formula; space group; case; functional; result
MgIrZn2; I-4m2; (100) surface, 3.8 Å film; r2SCAN meta-GGA; surface energy 1.1 J/m²
Ge2Si5C; Amm2; neutral Si vacancy (site 3 of 4), 32-atom cell; DFT (PBEsol); density of states within about 0.4 eV of the Fermi level 0.181 states/eV per atom
Ga4Al3N7; Cm, No. 8; gallium-site boron (B_Ga) (site 4 of 4), site fraction 1/8; GW (G₀W₀@r2SCAN); "calculated widest gap near the Fermi level 4.490 eV; calculated gap between filled and empty levels 4.490 eV"
SrMgCdSbBi; Cm, No. 8; -; PET-OMat-S (machine-learned potential); energy of mixing from SrMg2SbBi and SrCd2SbBi in the P3m1 structure -4.042 meV/atom
Ti2MoP2; P4/mbm, No. 127; -; DFT-LDA; volume 14 Å³ per atom
Hf8C3As2N3; P-3m1; -; PET-MAD-S 1.6 (machine-learned potential); bulk modulus 197 GPa
V3Mo4; I4/mmm, No. 139; -; r2SCAN meta-GGA; "lattice constant a 3.072 Å; lattice constant c 21.50 Å; density 8.786 g/cm³; mean distance to the nearest neighbour 2.655 Å; shortest distance between two atoms 2.646 Å"
Co2PdNi (11-20) surface; P-6m2, No. 187; 6.4 Å thick layer; SevenNet-0 (machine-learned potential); surface energy 1.9 J/m²